Calculated properties

- monoclinic SnGeSb4Te8 in No. 8: PET-OMAD-S (machine-learned potential) atomic volume 31.9 Å³ per atom
- tetragonal SrCa6Cd in No. 123, +0.8% biaxial strain in the (001) plane: PET-OMat-S (machine-learned potential) (remark: doubtful: it relaxed to a cell whose proportions differ from the given one's by over 8%) atomic volume 39.7 Å³ per atom